Calculated properties

Within r2SCAN+rVV10, rhombohedral TiTeH<sub>2</sub> (R-3m) (on the lattice of HfTeH2) is found to have a lowest Γ-point phonon frequency excluding acoustic modes (imaginary reported as negative) of -177.6 cm^-1. orthorhombic In<sub>2</sub>TlAl<sub>2</sub>Sb<sub>5</sub> (Imm2) was studied in r2SCAN, where its lowest Γ-point phonon frequency excluding acoustic modes (imaginary reported as negative) equals 25.90 cm^-1.